Q: What does HSE06-D3(BJ)//r2SCAN+rVV10 give for the reaction Ge2H6(g) + H* → GeH3* + GeH4(g) (exchange with a surface group; the molecule's Ge atom gives one of its own H atoms to the leaving group, and takes the surface's) at a surface Si atom on Si(001)-(2×1):H at an in-plane strain of −1.5% (slab model with a 2.29 nm² lateral cell) (remark: not checked against measurements)?
A: The E_a (relative to the adsorbed state) is 1.86 eV, the relative energy of the transition state (zero = separated reactants) is 1.34 eV, the energy barrier of the reverse surface reaction, from adsorbed products is 1.82 eV and the maximum uphill energy along the full pathway through desorption, from any state to any later one is 1.86 eV.